First-principles data

Within DFT-PBEsol, Nb5Ni in Cmmm (+1% uniaxial strain along [001]) is found to have a calculated energy band gap of 0.0 eV.

RhCoCdAl in F-43m was studied in DFT-PBEsol, where its B_0 equals 178 GPa.

Hf4ZrN4 in I4/m was studied in DFT-r2SCAN, where its DOS within ~0.2 eV of E_F equals 0.408 states/eV per atom, its G_Hill equals 126.4 GPa, its isotropic Young's modulus in the Voigt–Reuss–Hill (VRH) scheme equals 322.4 GPa, its C11 equals 411.0 GPa, its C12 equals 121.6 GPa and its C13 equals 168.0 GPa.

Ti3Rh6SnGe2 in Immm was studied in DFT-r2SCAN, where its DOS within ~0.4 eV of E_F equals 0.488 states/eV per atom.